(10$\bar{1}$0) surface of LaCl$_3$, reaction La* + Cl* + H2(g) → LaH* + HCl(g) at a top La atom (originally bonded to 8 Cl), lateral cell area of 1.96 nm² | rev-vdW-DF2//r2SCAN+rVV10 (remark: not checked against measurements) | reaction energy for uptake of the ligand 2.24 eV
non-crystalline In-Ga oxide of metal composition In:Ga = 1:2, In atom (bonded to 5 O; 3.80 Å from the defect) at interstitial H (charge -1; as H on metal; nearest metals Ga at 1.5 Å, Ga at 2.8 Å, Ga at 3.0 Å, Ga at 3.3 Å and In at 3.4 Å) | HSE06 on r2SCAN geometries (remark: such values missed their lab check, which had only other elements; a learned potential made the glass; usually not the lowest form at this charge) | C_Q(¹¹⁵In) -256 MHz
wet chemical oxidation of the Si-Si bond of Si(SiH$_3$)$_2$(OH)-SiH$_3$ (Si cluster model) with aqueous H$_2$O$_2$, 1 further explicit water, etchant at 1 mol/L, an alternative to the lowest path found, one-step oxidation | PBE0-D3(BJ)/SMD//B3LYP-D4 (remark: this method missed its lab check) | Gibbs energy of activation at 25 °C taken as the largest increase from the reactants or any preceding minimum 132.6 kJ/mol
non-crystalline In-Ga oxide of metal composition In:Ga = 1:1, Ga atom (neighbours O at 1.81, 1.82 and 1.87 Å; H at 1.67 Å; nearest metal Ga at 3.01 Å; 1.67 Å from the defect) at interstitial H (charge -1; as H on metal; nearest metals Ga at 1.7 Å, In at 1.8 Å, Ga at 2.7 Å, In at 3.1 Å and Ga at 3.3 Å) | r2SCAN ΔSCF (remark: not checked against measurements; a learned potential made the glass; usually not the lowest form at this charge; includes a lasting rearrangement of the glass; without the cell's charged background, about 0.2 eV higher per unit of positive charge) | Ga 2p BE shift vs. mean Ga BE of the defect-free film -0.03 eV